First-principles data

We ran TM on FeNi2W (P4/mmm) (remark: doubtful: it includes the strain energy of another functional's geometry) and found that its alloy formation enthalpy from the Pm-3m parent compounds Fe3W and Ni3W is -99.45 meV per atom.
We ran MACE-MPA-0 (machine-learned potential) on Fe2NiW (P4/mmm) and found that its alloy formation enthalpy from the Pm-3m parent compounds Fe3W and Ni3W is -77.79 meV per atom.